Compound  Space group  Method  Aggregate shear-wave velocity V<sub>S</sub> [km/s]  Debye temperature from elastic wave velocities [K]
NiNb  #11  r²SCAN  2.736  379.2
CsKIn<sub>2</sub>O<sub>2</sub>  #8  LDA  1.738  199.6
CaY<sub>3</sub>Pt<sub>4</sub>Cd<sub>2</sub>  #5  PET-OMAD-S (machine-learned potential)  1.812  219.0
La2PtCu  Amm2  GGA-PBEsol  1.326  154.4